Ca5SnTe6 [C2/m]; r2SCAN+rVV10; elastic constant C44 35.5 GPa; elastic constant C55 35.5 GPa; elastic constant C66 27.0 GPa; elastic constant C15 -12.0 GPa; elastic constant C25 12.0 GPa; elastic constant C35 0.0 GPa
monoclinic Nb2Ni7 [C2/m, No. 12]; r²SCAN; elastic constant C11 411 GPa; elastic constant C12 166 GPa; elastic constant C13 130 GPa; elastic constant C22 391 GPa; elastic constant C23 159 GPa; elastic constant C33 415 GPa
trigonal Ca2SnS3 [P-3m1, No. 164]; r²SCAN; elastic constant C11 105 GPa; elastic constant C12 31.2 GPa; elastic constant C13 41.9 GPa; elastic constant C33 103 GPa; elastic constant C44 47.7 GPa; elastic constant C14 13.2 GPa
rhombohedral La4Zn3Al [R-3m, No. 166]; r²SCAN; elastic constant C11 89.6 GPa; elastic constant C12 31.4 GPa; elastic constant C13 23.5 GPa; elastic constant C33 97.8 GPa; elastic constant C44 22.5 GPa; elastic constant C14 -10.4 GPa
hexagonal ThAuSi [P-6m2, No. 187]; r²SCAN; elastic constant C11 241 GPa; elastic constant C12 106 GPa; elastic constant C13 82.9 GPa; elastic constant C33 165 GPa; elastic constant C44 69.6 GPa
Zn2GaTaN4 [Pmn21]; r²SCAN; elastic constant C11 295 GPa; elastic constant C12 129 GPa; elastic constant C13 115 GPa; elastic constant C22 267 GPa; elastic constant C23 112 GPa; elastic constant C33 279 GPa
orthorhombic Y2MoO5 [Pnma, No. 62]; r2SCAN+U; elastic constant C11 318 GPa; elastic constant C12 120 GPa; elastic constant C13 117 GPa; elastic constant C22 424 GPa; elastic constant C23 139 GPa; elastic constant C33 315 GPa
CaZn7O8 [P3m1]; r²SCAN; elastic constant C11 188 GPa; elastic constant C12 120 GPa; elastic constant C13 107 GPa; elastic constant C33 184 GPa; elastic constant C44 34.5 GPa; elastic constant C14 1.9 GPa
triclinic KAlH4P4O14 [P-1, No. 2]; r2SCAN+rVV10; elastic constant C11 88.6 GPa; elastic constant C12 22.8 GPa; elastic constant C13 28.6 GPa; elastic constant C22 87.5 GPa; elastic constant C23 35.2 GPa; elastic constant C33 82.3 GPa
rhombohedral Ti5Sn2C3 [R-3m, No. 166]; r²SCAN; elastic constant C11 324 GPa; elastic constant C12 92.7 GPa; elastic constant C13 77.4 GPa; elastic constant C33 304 GPa; elastic constant C44 111 GPa; elastic constant C14 0.3 GPa
monoclinic La3In3Al [C2/m, No. 12]; r²SCAN; elastic constant C44 52.4 GPa; elastic constant C55 19.0 GPa; elastic constant C66 28.5 GPa; elastic constant C15 0.4 GPa; elastic constant C25 2.8 GPa; elastic constant C35 3.4 GPa
Mg4NiCu [P4/mcc]; r²SCAN; elastic constant C11 91.4 GPa; elastic constant C12 61.7 GPa; elastic constant C13 37.7 GPa; elastic constant C33 111 GPa; elastic constant C44 33.8 GPa; elastic constant C66 43.3 GPa
orthorhombic Zr2NiN [Cmcm, No. 63]; r²SCAN; elastic constant C11 303 GPa; elastic constant C12 123 GPa; elastic constant C13 104 GPa; elastic constant C22 258 GPa; elastic constant C23 146 GPa; elastic constant C33 352 GPa
SrCaSi2P4 [I-4]; r²SCAN (remark: elastically unstable); elastic constant C11 144 GPa; elastic constant C12 57.5 GPa; elastic constant C13 40.5 GPa; elastic constant C33 55.4 GPa; elastic constant C44 29.8 GPa; elastic constant C66 1.6 GPa
tetragonal ordered Sr0.25Ca0.75Zn [P4/mmm, No. 123]; r²SCAN; elastic constant C11 69.7 GPa; elastic constant C12 8.5 GPa; elastic constant C13 23.8 GPa; elastic constant C33 53.1 GPa; elastic constant C44 26.4 GPa; elastic constant C66 15.1 GPa
tetragonal NbPd5Cu2 [I4/mmm, No. 139]; r²SCAN; elastic constant C11 277 GPa; elastic constant C12 141 GPa; elastic constant C13 164 GPa; elastic constant C33 228 GPa; elastic constant C44 99.3 GPa; elastic constant C66 92.8 GPa
tetragonal YMgSn [I4/mmm, No. 139]; r²SCAN; elastic constant C11 113 GPa; elastic constant C12 51.3 GPa; elastic constant C13 22.5 GPa; elastic constant C33 134 GPa; elastic constant C44 33.5 GPa; elastic constant C66 68.8 GPa
Ru9Zn7Sb8 [Fm-3m]; r²SCAN; elastic constant C11 254 GPa; elastic constant C12 96.2 GPa; elastic constant C44 75.2 GPa
monoclinic ordered AgGaTe0.5S1.5 [C2, No. 5]; r²SCAN; elastic constant C46 -3.8 GPa
monoclinic HfTaNiP [P21/m, No. 11]; r²SCAN; elastic constant C46 -10.7 GPa
tetragonal Ba8AuAs5 [I-4, No. 82]; r2SCAN+rVV10; elastic constant C16 -1.8 GPa
Mg2Mn3VS8 [C2/m]; r²SCAN; elastic constant C46 11.6 GPa
monoclinic AgIrF5 [C2/c, No. 15]; r²SCAN; elastic constant C46 1.2 GPa
monoclinic YIrAl11 [C2/m, No. 12]; r²SCAN; elastic constant C44 44.4 GPa; elastic constant C55 48.5 GPa; elastic constant C66 45.0 GPa; elastic constant C15 -0.4 GPa; elastic constant C25 -13.0 GPa; elastic constant C35 2.2 GPa